DFT results

ωB97M-V//ωB97X-D3(BJ) run on the gas-phase dissociative electron attachment e⁻ + AlO(OH) → AlO + OH⁻ (remark: not checked against measurements) finished: reaction threshold energy from thermochemistry at 0 K = 3.07 eV
r2SCAN+rVV10 run on otherwise Br-covered Si(001)-2×1, reaction Ge2H6(g) → GeH3* + GeH3* (dissociative adsorption) at the two atoms of one dimer (bare Si and bare Si), 2.36 nm² cell (remark: not checked against measurements) finished: E_ads before reaction (negative = bound) = -0.74 eV, overall reaction energy, from the separated reactants to the product = -2.51 eV
transition-state theory with Eckart tunneling on r2SCAN-D4//ωB97X-D3(BJ) run on addition MoO2Cl2(g) + HI(g) → MoO(OH)Cl2I(g) (remark: not checked against measurements; may be far slower at low pressure) finished: log10 of the bimolecular rate constant in cm³/(molecule·s) at 100 °C (high-pressure limit) = -20.2, log10 of the bimolecular rate constant in cm³/(molecule·s) at 200 °C (high-pressure limit) = -18.9, log10 of the bimolecular rate constant in cm³/(molecule·s) at 300 °C (high-pressure limit) = -17.9, log10 of the bimolecular rate constant in cm³/(molecule·s) at 400 °C (high-pressure limit) = -17.2
rev-vdW-DF2 run on C2H5 adsorbed on Al/Co-terminated CoAl(110), surface cell area 0.91 nm² (remark: not checked against measurements) finished: adlayer formation energy per adsorbate at 7.7/nm², with gaseous CH4 and H2 as reference states = 1.50 eV, adlayer formation energy per adsorbate at 8.8/nm², with gaseous CH4 and H2 as reference states = 1.74 eV
harmonic free energies on rev-vdW-DF2 run on F overlayer of adatoms on Si-terminated Mo5Si3(110), surface cell area 1.01 nm² (remark: not checked against measurements; rough, and ignores reactions; a lower bound, as no denser layer was counted) finished: θeq at 200 °C and 10 Pa F2 = 17.9 per nm², θeq at 300 °C and 10 Pa F2 = 17.9 per nm², θeq at 400 °C and 10 Pa F2 = 17.9 per nm²
HSE06 on r2SCAN geometries run on a-InGaZnO (In:Ga:Zn = 3:1:1), O atom (bonded to 1 In, 1 Ga and 2 Zn; 3.44 Å from the defect) at an O vacancy (charge 0; the missing O was bonded to 2 In and 1 Zn; nearest metals In at 1.3 Å, In at 2.2 Å, Zn at 2.8 Å, Ga at 3.2 Å and In at 3.5 Å) (remark: such values missed their lab check; a learned potential made the glass; includes a lasting rearrangement of the glass; the sign means little, as η is near 1) finished: NQCC C_Q for ¹⁷O = 2.27 MHz
LAK on r2SCAN geometries run on amorphous Ga-Zn oxide (Ga:Zn = 5:1), O atom (bonded to 2 Ga; 2.74 Å from the defect) at interstitial H (charge -1; as H on metal; nearest metals Ga at 1.6 Å, Ga at 2.5 Å, Ga at 2.8 Å, Ga at 3.0 Å and Ga at 3.3 Å) (remark: such values missed their lab check; a learned potential made the glass; usually not the lowest form at this charge; the sign means little, as η is near 1) finished: NQCC C_Q for ¹⁷O = -4.94 MHz
transition-state theory on HSE06-D3(BJ)//r2SCAN+rVV10 run on amorphous HfO2 film surface with an areal OH density of 6.7/nm², butyl(dimethylamino)dimethylsilane adsorbed, 1.19 nm² supercell (remark: not checked against measurements; crowded by its periodic images; one patch of a glass that a learned potential made) finished: Arrhenius activation energy Ea,des for desorption of the intact molecule, T = 250 °C = 1.45 eV, common logarithm of k_des in s⁻¹ for the molecularly adsorbed species leaving intact at 150 °C = 3.1, common logarithm of k_des in s⁻¹ for the molecularly adsorbed species leaving intact at 250 °C = 6.4, common logarithm of k_des in s⁻¹ for the molecularly adsorbed species leaving intact at 350 °C = 8.6, common logarithm of k_des in s⁻¹ for the molecularly adsorbed species leaving intact at 450 °C = 10.2
ωB97M-V//ωB97X-D3(BJ) run on gaseous SiH2MeCl, name: chloro(methyl)silane finished: cation energy change on optimisation from the neutral molecule's geometry = -0.63 eV
r2SCAN+rVV10 run on freestanding (11-20)-oriented film of wurtzite AlN (P63mc, 10 cation layers thick), 1 NH3 adsorbed on each surface per 27 Å² cell (remark: not checked against measurements) finished: surface formation energy (mean of both faces, relative to the crystal and free NH3 at 0 K) = 1.48 J m⁻², excess energy over bulk wurtzite (space group P63mc) and isolated NH3 at 0 K = 245.7 meV per cation, total-energy change on adsorption per NH3 added to the pristine slab (negative if stabilizing) = -2.113 eV
DD-r2SCAN run on 4H-SiC in P63mc, O on C's site next to O on C's site, in its lowest form at each charge (remark: not checked against measurements) finished: (0/-1) defect level above the top of the valence band = 3.18 eV, shift per unit pressure of the (0/-1) defect level measured from the valence band edge, ET − EV = -1 meV/GPa, rate of change with pressure of EC − ET for the (0/-1) level = 4 meV/GPa
r2SCAN run on InGaZnO4 quenched into the amorphous state at 3 K ps⁻¹, O atom (bonded to 2 In, 1 Ga and 1 Zn; 3.21 Å from the defect) at an O vacancy holding two H (charge +2; as one H on metal and a hydroxyl; the missing O was bonded to 1 In, 1 Ga and 1 Zn; nearest metals In at 2.0 Å, Ga at 2.0 Å, Zn at 2.5 Å, Zn at 2.9 Å and Ga at 2.9 Å) (remark: such values missed their lab check; a learned potential made the glass) finished: NQCC C_Q for ¹⁷O = -2.69 MHz, electric field gradient asymmetry parameter = 0.59
ωB97M-V/C-PCM//B3LYP-D4 run on reaction HF + Si2H6 → SiH3F + SiH4 in aqueous solution, 1 M in pure H2O, no dissociation, no explicit solvent waters (remark: checked against only a few measurements) finished: change in Gibbs energy on reaction at 25 °C = -117.5 kJ/mol
HSE06 + Boltzmann transport with a constant mean free path run on Lu3BC3 in Cmcm, r2SCAN-optimized geometry with lattice parameters a < b < c (remark: not checked against measurements) finished: orbital contribution to the transverse MR ratio (3-axis avg., B·λ = 100 T·nm) = 1.6 %, orbital contribution to the transverse MR ratio (3-axis avg., B·λ = 1000 T·nm) = 55 %, longitudinal orbital MR (three-axis average, field × mean free path = 100 T nm) = 0.14 %, longitudinal orbital MR (three-axis average, field × mean free path = 1000 T nm) = 1.8 %
r2SCAN+rVV10 run on TiO2 (anatase, 8 f.u.) with Sc on 1 of the Ti sites and F on 1 of the O sites, lowest arrangement found, stress-free, space group Cmm2 (remark: not checked against measurements) finished: average Ti bond length = 1.936 Å, effective coordination number of Ti = 5.8, average Sc bond length = 2.083 Å, effective coordination number of Sc = 5.8
rev-vdW-DF2 run on reaction SiF* → F* + Si* on Si-terminated MnP-type RhSi(011) (axes b < a < c) (remark: not checked against measurements) finished: ΔrE for separately adsorbed species = -0.32 eV
optB88-vdW//rev-vdW-DF2 run on the reaction cyclo[C(CH2CH3)(SiCl3)CHCHCHCH]* → (EtCp)* + SiCl3* on Ni/Si-terminated NiSi(111) (remark: the same calculation in rev-vdW-DF2 missed its lab check; a lower path, on which other bonds change too, may exist) finished: reaction barrier measured from the adsorbed reactant = 1.64 eV, apparent activation barrier, referenced to the gas-phase reactant = -0.12 eV
harmonic transition-state theory on optB88-vdW//rev-vdW-DF2 run on the reaction CH3C(C)CHC(CH)CH3* → CH3C(CH)CHC(C)CH2* + H* on Ru(10-15) (remark: the same calculation in rev-vdW-DF2 missed its lab check on barriers) finished: 200 °C forward rate constant, log10(k/s⁻¹) = 12.2, 300 °C forward rate constant, log10(k/s⁻¹) = 12.3, 400 °C forward rate constant, log10(k/s⁻¹) = 12.4, base-10 logarithm of the per-site reverse rate constant in s⁻¹ at 300 °C and unit coverages = 8.2
LAK on r2SCAN geometries run on amorphous indium zinc oxide with an atomic In:Zn ratio of 1:3, In atom (bonded to 5 O and 1 H; to 6 O without the defect; 1.85 Å from the defect) at an O vacancy holding two H (charge +2; as one H on metal and a hydroxyl; the missing O was bonded to 3 In and 1 Zn; nearest metals Zn at 2.1 Å, In at 2.1 Å, In at 2.2 Å, In at 2.7 Å and Zn at 2.8 Å) (remark: such values missed their lab check, which had only other elements; a learned potential made the glass) finished: ¹¹⁵In NQCC (C_Q) = -234 MHz
PBEsol run on Cu in Fm-3m, atomic oxygen adsorbed on the (100) surface, O bound to 4 terrace Cu midway between steps, O–O spacing 7.6 Å parallel to the steps, which run along [011] between 11.4 Å terraces on non-reconstructed vicinal (9 -1 1) finished: vertical distance above the unrelaxed terrace plane = 0.79 Å, minimum O-Cu distance = 1.96 Å
LAK on r2SCAN geometries run on amorphous In-Ga-Zn oxide (In:Ga:Zn = 4:2:3), Zn atom (bonded to 4 O at 1.92 to 2.03 Å), defect-free, quenched sample 2 (remark: such values missed their lab check; a learned potential made the glass) finished: QCC C_Q for Zn-67 = 17.5 MHz
DD-RSH-CAM run on diamond (C), substitutional N (N_C) (remark: this method missed its lab check on levels) finished: emission bandwidth at room temperature for hole capture by a center of charge 0 = 0.78 eV
LAK on r2SCAN geometries run on a-InGaZnO (In:Ga:Zn = 2:2:1), O atom (bonded to 1 In, 1 Ga and 1 Zn; 3.01 Å from the defect) at interstitial H (charge -1; as H on metal; nearest metals Ga at 1.6 Å, In at 2.7 Å, Zn at 2.8 Å, In at 3.1 Å and Ga at 3.5 Å) (remark: such values missed their lab check; a learned potential made the glass; usually not the lowest form at this charge; includes a lasting rearrangement of the glass) finished: NQCC C_Q for ¹⁷O = 4.74 MHz
r2SCAN+rVV10 run on MeSH adsorbed on W(110), with half a layer of O in threefold hollows (2×1), coverage 0.88 per nm², intact (remark: at best metastable, as a reacted form is lower in r2SCAN+rVV10) finished: E_def(surface) = 0.21 eV, E(adsorbate in adsorbed geometry) − E(relaxed free adsorbate) = 0.05 eV, interaction energy between the deformed adsorbate and the deformed surface = -1.42 eV, nonlocal correlation contribution to the adsorption energy (dispersion) = -0.37 eV, change in zero-point energy upon adsorption = 0.05 eV, highest harmonic wavenumber of the adsorbate = 3147 cm⁻¹